Cu5Mg in C2/m by DFT (PBEsol) → elastic Debye temperature 345.7 K
Sn2ZrHf2S10 in Cm by rVV10 → formation energy -1.17 eV/atom